DFT results

DFT (PBEsol) run on Li2ScTaIr4 in #166 finished: density of states within about 0.2 eV of the Fermi level = 0.449 states/eV per atom
SevenNet-l3i5 (machine-learned potential) run on CoNiAl in #216 finished: longitudinal speed of sound in a polycrystal = 5.474 km/s, transverse speed of sound in a polycrystal = 2.205 km/s, elastic Debye temperature = 313.2 K
revPBE run on δ-hafnium(III) nitride, +2.25% biaxial strain in the (001) plane, other dimensions held finished: density of states within about 0.2 eV of the Fermi level = 0.329 states/eV per atom, mean Fermi velocity = 10.11 10⁵ m/s
MACE-MPA-0 (machine-learned potential) run on RbLiF2 in C2/c, +0.8% uniaxial strain along [100] finished: energy relative to the unstrained cell = 0.151 meV/atom, uniaxial stress, positive in tension = 0.355 GPa
AM05 run on ZrGeSi2O8 in #35 finished: mean electron mass = 0.43 electron masses
DFT (PBE) run on HfTiSi4 in #38 finished: energy of formation = -0.55 eV per atom
PBE+U run on Ba2SrMn3O7 in #47 finished: lattice constant a = 3.996 Å, lattice constant b = 4.034 Å, lattice constant c = 12.05 Å
DFT (PBEsol) run on Ga7P3Sb4 in #160 finished: energy of formation = -0.16 eV per atom
DFT (PBE) run on hexagonal dilithium peroxide, +1% uniaxial strain along [11-20] finished: mean electron mass = 0.92 electron masses
DFT (PBE) run on SnGe3S2Se2 in #6 finished: hole mass (harmonic mean over directions) = 0.399 m_e
r2SCAN meta-GGA run on Cs2MnI6O18 in #148 finished: largest spin moment on one atom = 2.890 μB
DFT (PBEsol) run on Cd3In2SnO8 in #8, -0.8% biaxial strain in the (010) plane finished: volume = 14.2 Å³ per atom
DFT (PBEsol) run on InAlGa2S6 in Cm, +0.75% uniaxial strain along [010] finished: calculated smallest direct gap = 1.535 eV
SevenNet-0 (machine-learned potential) run on SnS (stannous sulfide) in #225, on the lattice of SnSe finished: bulk modulus = 32 GPa [observed: unstrained SnS (gamma): bulk modulus = 86 GPa]
DFT (PBEsol) run on In2Ga3Sb5 in #119, +0.8% biaxial strain in the (001) plane finished: lattice constant a = 4.470 Å, lattice constant c = 31.09 Å, density = 5.600 g/cm³, mean distance to the nearest neighbour = 2.710 Å, shortest distance from Sb to its first shell of neighbours = 2.672 Å, longest distance from Sb to its first shell of neighbours = 2.798 Å
PBE+U run on Na4Eu2SnP4 in #9 finished: volume = 26.3 Å³ per atom